HISS+SOC gives SnHgS2 (P-3m1) a calculated energy band gap of 0.54 eV.